[transition-state theory on optB88-vdW//r2SCAN+rVV10] clean ruthenium (0001) surface, reaction PhPO3H2 → C6H6O3P* + H* (by C-H scission; PhPO3H2 = phenylphosphonic acid), lateral cell area 1.01 nm², under 10 Pa of gas (remark: r2SCAN+rVV10 missed its lab check on sticking probabilities; with estimated vibrations): decadic logarithm of the rate coefficient in s⁻¹ for reaction out of the adsorbed state at 250 °C = 5.7
[transition-state theory on rev-vdW-DF2//r2SCAN+rVV10] clean tungsten (110) surface, reaction MoCp2H2 → MoH(C5H5)2* + H* (MoCp2H2 = bis(cyclopentadienyl)dihydridomolybdenum) at a full inhibitor layer of acetic acid (bound by AcOH → C2H3O2* + ½ H2; 7.4 per nm²), less one molecule per cell,, lateral cell area 1.48 nm², under 10 Pa of gas (remark: not checked against measurements; from a constrained structure, not a true saddle; its electronic state is in doubt; the inhibitors move aside, over an unknown barrier; with estimated vibrations): decadic logarithm of the rate coefficient in s⁻¹ for reaction out of the adsorbed state at 250 °C = -19.4